r2SCAN+D4 run on ZnGa2SeS3 [Cm] finished: mixing energy relative to ZnGa2Se4 and ZnGa2S4 in the I-42m structure = 4.348 meV/atom